DFT results

## molybdenum(IV) telluride, 2D sheet
rSCAN results
average two-dimensional elastic modulus E2D: 82.94 N/m

## rubidium fluoride, 2D sheet
GGA-PBEsol results
average two-dimensional elastic modulus E2D: 32.28 N/m

## tungsten(IV) sulfide, 2D sheet
GGA-PBE results
average two-dimensional elastic modulus E2D: 138.1 N/m

## CdO, sheet
GGA-PBE results
average two-dimensional elastic modulus E2D: 79.51 N/m